{"formula": "α-GaN", "case": "pair made of manganese substituting for gallium and phosphorus substituting for nitrogen, charge 0, spin 2, about C3v symmetry, nucleus: Ga with 3 N at 1.93 to 1.94 Å and 1 P at 2.24 Å, 3.74 Å from the atom with the most spin, mean of 3 alike", "xc": "r2SCAN on HSE06 geometries", "quadrupole coupling eQVzz/h of ⁶⁹Ga [MHz]": -5.99, "net spin on the atom (in its Voronoi cell) [electrons]": 0.011}
{"formula": "dissociation of adsorbed HCOOH into adsorbed HCOO and H on O-precovered Ru(0001) (5.9 O atoms per nm²)", "case": "periodic surface cell of 1.02 square nanometres", "xc": "optB88-vdW//rev-vdW-DF2", "remark": "the same calculation in rev-vdW-DF2 missed its lab check on clean surfaces' barriers", "activation barrier from the adsorbed reactant [eV]": 0.58, "reverse activation barrier from the separately adsorbed products [eV]": 0.98, "energy of the transition state less that on the clean surface, both relative to the gas [eV]": 0.07}
{"formula": "fully strained Si0.5Ge0.5 epilayer on (001)-oriented silicon", "case": "Ge atom (bonded to 2 Si at 2.40 to 2.41 Å and 2 Ge at 2.43 to 2.44 Å; 3.9 Å from the defect's centre; 4.9 Å into the Si0.5Ge0.5 from the interface) at a Si vacancy (charge -1; spin moment 1 μB; 2.1 Å into the Si0.5Ge0.5 from the interface) in a stack", "xc": "HSE06 ΔSCF", "remark": "atoms' shifts narrowly missed their lab check; one small model of the interface; the mean of any spin-split line", "core-level Ge 2p binding-energy shift (relative to the same atom without the defect) [eV]": -0.32}
{"formula": "Si-H bond of SiH3-H cleaved by HF with H3O⁺ in water", "case": "3 additional explicit water molecules, 1 M preassociated etchant, direct pathway without adduct formation", "xc": "ωB97M-V/SMD//B3LYP-D4", "remark": "this method missed its lab check", "Gibbs energy of the reactant complex relative to the separated reactants (25 °C) [kJ/mol]": 29.2, "Gibbs energy of the transition state relative to the separated reactants (Si-F forms, Si-H breaks and 3 H transfers, 25 °C) [kJ/mol]": 96.2, "Gibbs energy of the product complex relative to the separated reactants (25 °C) [kJ/mol]": -51.9}
{"formula": "alpha-quartz O2Si", "case": "pair made of germanium substituting for silicon and a missing oxygen atom, total magnetic moment 0 μB for q = +2 and 1 μB for q = +1", "xc": "DD-r2SCAN", "remark": "one charge is never the lowest (negative U); an unsure charge correction; such values missed their lab check", "relaxation energy (charge +2, from the geometry of charge +1) [eV]": 2.33, "relaxation energy (charge +1, from the geometry of charge +2) [eV]": 3.37}
{"formula": "amorphous In-Ga oxide (In:Ga = 1:5)", "case": "O atom (bonded to 3 Ga at 1.84 to 1.87 Å), defect-free, quenched sample 6", "xc": "DFT (r2SCAN)", "remark": "such values missed their lab check; a learned potential made the glass", "quadrupole coupling C_Q of ¹⁷O [MHz]": 4.86, "field-gradient asymmetry η": 0.15}
{"formula": "bare Rh(111)", "case": "loss peak (mostly the C-H stretch of CH3 bonded to C; the lower in wavenumber of 2 such) in the infrared difference spectrum (after less before, reacting groups only, field normal to the surface, 20 cm-1 line width) of the step Et* + H* → C2H6 (earlier: C2H6 dissociates at a bond to H), 1.0 nm² cell", "xc": "r2SCAN+rVV10", "remark": "not checked against measurements; the product may have lower forms", "infrared intensity lost (per cell, as that of one line of the same height) [km/mol]": 16}
{"formula": "ZnO (P63mc) with Hf on 6.25% of the Zn sites (2.6×10²¹ cm⁻³)", "case": "periodic array of neutral dopants, at the undoped r2SCAN lattice, site symmetry 3m, no spin-orbit coupling", "xc": "LAK on r2SCAN geometries", "remark": "not checked against measurements; another form is close in energy, and other methods may prefer it", "Fermi level above the conduction band edge (undoped host with as many electrons in rigid bands) [eV]": 2.376, "density of states at the Fermi level (undoped host with as many electrons in rigid bands) [per eV per cm³]": 5e+21}
{"formula": "wurtzite Zn0.67Mg0.33O with 2.08% of the anions replaced by S", "case": "0 GPa, one Zn32Mg16O47S quasirandom supercell, spatially uniform +P to −P switching through P6_3/mmc", "xc": "DFT (PBEsol)", "remark": "the same calculation in r2SCAN+rVV10 missed its lab check; real films switch at far lower fields", "intrinsic coercive field from the path's steepest slope (forward) [MV/cm]": 12.8, "intrinsic coercive field from the path's steepest slope (backward) [MV/cm]": 11.9}
{"formula": "amorphous Ga-Zn oxide (Ga:Zn = 5:1)", "case": "Ga atom (bonded to 5 O; 3.00 Å from the defect) at interstitial H (charge -1; as H on metal; nearest metals Ga at 1.7 Å, Zn at 1.7 Å, Ga at 3.0 Å, Ga at 3.1 Å and Ga at 3.2 Å)", "xc": "DFT (r2SCAN)", "remark": "not checked against measurements; a learned potential made the glass; usually not the lowest form at this charge; includes a lasting rearrangement of the glass; without the cell's charged background, about 0.2 eV higher per unit of positive charge; with the core hole its sign may differ", "initial-state Ga 1s binding-energy shift (relative to its element's mean in the defect-free film) [eV]": 0.11, "initial-state Ga 1s binding-energy shift (relative to the same atom without the defect) [eV]": 0.03}
{"formula": "MoN (molybdenum nitride)", "sg": "Pnma, No. 62", "case": "carbon diffusing interstitially, at the rate-limiting saddle point for three-dimensional migration, C adjacent to 2 N and 3 Mo, while at equilibrium C replaces one N and pushes it off its site", "xc": "DFT (r2SCAN)", "remark": "rough, from a coarse k-mesh", "relaxation volume [Å³]": 11.8}
{"formula": "La/H co-doped Hf0.5Zr0.5O2 (antipolar o-phase, Pbca, 3.12% La on cation sites, 1.56% H on anion sites)", "case": "zero stress, one Zr16Hf15LaO63H special quasirandom structure (SQS)", "xc": "HSE06 on r2SCAN+rVV10 geometries", "remark": "not checked against measurements", "energy relative to the polar Pca21 phase [meV per formula unit]": -6.6}
{"formula": "amorphous indium gallium zinc oxide with an atomic ratio of In:Ga:Zn = 3:2:1", "case": "O atom (of a hydroxyl; neighbours Zn at 2.05 Å (which has 5 O), In at 2.16 Å (6 O), In at 2.63 Å (6 O); H at 0.975 Å; 0.97 Å from the defect) at interstitial H (charge +1; as a hydroxyl; nearest metals Zn at 2.4 Å, Ga at 2.5 Å, In at 2.6 Å, In at 2.9 Å and Ga at 3.0 Å)", "xc": "r2SCAN with a full core hole", "remark": "such values missed their lab check; a learned potential made the glass", "shift of the onset of the O K-edge absorption (relative to the same atom without the defect) [eV]": 1.63, "shift of the centroid of the O K-edge absorption (relative to the same atom without the defect) [eV]": 0.87}
{"formula": "amorphous In-Ga-Zn oxide (In:Ga:Zn = 5:1:6)", "case": "O atom (neighbours Zn at 1.97 Å (which has 4 O), In at 2.20 Å (3 O), In at 2.23 Å (6 O), In at 2.41 Å (6 O); 2.62 Å from the defect) at an O vacancy (charge 0; the missing O was bonded to 1 In and 2 Zn; nearest metals In at 1.3 Å, Zn at 1.7 Å, Zn at 2.7 Å, Zn at 2.8 Å and Zn at 3.2 Å), 1 eV broadening, energy scale calibrated to ZnO's measured peak", "xc": "r2SCAN with a full core hole", "remark": "such values missed their lab check; a learned potential made the glass; includes a lasting rearrangement of the glass", "onset of the O K-edge absorption (where the cross-section reaches 0.25 Mb) [eV]": 531.67, "centroid of the O K-edge absorption (over 528 to 548 eV) [eV]": 537.83, "peak energy of the O K-edge absorption (1st of 2 peaks) [eV]": 533.9, "peak energy of the O K-edge absorption (2nd of 2 peaks) [eV]": 537.2}
{"formula": "Nb4N3", "sg": "I4/mmm", "case": "Ti migration by the vacancy mechanism, on Nb's site, paired with a vacancy of Nb", "xc": "DFT (r2SCAN)", "remark": "not checked against measurements", "solute-vacancy binding energy (positive if they attract) [eV]": 0.01}
{"formula": "amorphous Ga2O3", "case": "Ga atom (bonded to 5 O; 3.58 Å from the defect) at an O vacancy (charge +2; the missing O was bonded to 3 Ga; nearest metals Ga at 1.9 Å, Ga at 1.9 Å, Ga at 2.0 Å, Ga at 3.1 Å and Ga at 3.2 Å)", "xc": "LAK on r2SCAN geometries", "remark": "such values missed their lab check; a learned potential made the glass", "quadrupole coupling C_Q of ⁷¹Ga [MHz]": -17.1}